DFT results

With transition-state theory on r²SCAN+rVV10, we obtain for aniline adsorbed on a-SiO2 with 4.1 F/nm² (in-plane cell area 1.45 nm², pressure of the gas 10 Pa) (remark: not checked against measurements; one patch of a glass that a learned potential made; the slab has a lower form) a log10(equilibrium coverage) of the molecularly adsorbed species at 250 °C, as a fraction of sites and with reactions neglected of -6.9.